| Crystal | Symmetry | Case | Theory | Remark | Substitution energy [eV] |
|---|---|---|---|---|---|
| Ca2SbAt | R-3m | S substituting for At, 1 in 7 | HSE | doubtful: it includes the strain energy of another functional's geometry | 0.9 |
| tetragonal Rb2VF4 | #139 | cesium-for-rubidium substitution, 1-in-8 replacement | r²SCAN+rVV10 | - | 0.0 |
| luzonite Cu3AsS4 | - | gold-for-copper substitution (site 1 of 2), 1-in-12 replacement | BEEF-vdW | doubtful: it includes the strain energy of another functional's geometry | 1.0 |
| monoclinic Hf4NiGe4 | #12 | tungsten-for-hafnium substitution (14-fold site), 1-in-12 replacement | PET-OMAD-S (machine-learned potential) | - | 2.3 |
| monoclinic RbZnInAs2 | #12 | gallium-for-zinc substitution, 1-in-6 replacement | r²SCAN | doubtful | 0.4 |
| L21 ScPd2In | - | gold-for-palladium substitution, 1-in-16 replacement | r²SCAN | - | 0.4 |
| cubic Mg7Sb | #225 | cadmium-for-magnesium substitution (next to 12 Mg), 1-in-28 replacement | SOGGA | - | -0.4 |
| tetragonal InGa2AlP4 | #82 | tin-for-aluminum substitution, 1-in-5 replacement | r²SCAN+rVV10 | - | 2.5 |
| monoclinic Sc3SbSe2 | #15 | sulfur-for-selenium substitution (site 1 of 2), 1-in-12 replacement | r²SCAN | - | -0.6 |
| C15 TiCo2 | #227 | iridium-for-cobalt substitution, 1-in-16 replacement | r²SCAN+rVV10 | - | -0.7 |
| tetragonal ScHfTi2Sb2 | #107 | molybdenum-for-titanium substitution, 1-in-10 replacement | SevenNet-l3i5 (machine-learned potential) | - | 0.6 |
| Ag2Zn3Al2 | C2/m | Cd substituting for Al, 1 in 8 | r²SCAN+D4 | - | 0.1 |
| hexagonal Zr3Ta2Ge3 | #193 | niobium-for-zirconium substitution, 1-in-12 replacement | r²SCAN | - | 0.9 |
| BaCu | R-3m | La substituting for Ba, 1 in 14 | BEEF-vdW | doubtful: it includes the strain energy of another functional's geometry | 0.3 |
| rhombohedral K2MgC2O6 | #166 | silver-for-magnesium substitution, 1-in-4 replacement | WC | doubtful: it includes the strain energy of another functional's geometry | 6.8 |
| trigonal Nb3W2Mo4 | #164 | silver-for-molybdenum substitution (next to 4 Nb and 4 W), 1-in-16 replacement | r²SCAN+SOC | doubtful: it includes the strain energy of another functional's geometry | 2.3 |
| monoclinic SbTe5 | #10 | tin-for-antimony substitution, 1-in-4 replacement | DFT-LDA | doubtful: it includes the strain energy of another functional's geometry | -0.3 |
| orthorhombic MgCu2SiS2Se2 | #42 | gallium-for-silicon substitution, 1-in-4 replacement | GGA-PBEsol | - | 0.1 |
| L12 PtNi3 | Pm-3m | Na substituting for Ni, 1 in 24 | GGA-PBEsol | - | 1.7 |
| massicot (PbO) | - | palladium-for-lead substitution, 1-in-16 replacement | rVV10 | - | 2.5 |
| A15 Ta3Sn | - | cadmium-for-tin substitution, 1-in-8 replacement | r²SCAN | - | 1.6 |
| MgCuVO4 | Cmcm | P substituting for O (4-fold site), 1 in 16 | GGA-PBEsol | - | 5.1 |
| tetragonal Cd2SnSiAs4 | #82 | lead-for-tin substitution, 1-in-4 replacement | SevenNet-l3i5 (machine-learned potential) | - | 0.6 |
| orthorhombic GeSi3C3Sn | #38 | arsenic-for-carbon substitution (4-fold site), 1-in-12 replacement | r²SCAN-L | doubtful: it includes the strain energy of another functional's geometry | 1.4 |